MACE-MPA-0 (machine-learned potential) gives BaSrTiSnO6 [Pmmm] (remark: doubtful: the cell and its end members may not have kept one structure) an E_mix (ref. Ba₂TiSnO₆ and Sr₂TiSnO₆, both P4/mmm) of 2.776 meV/atom.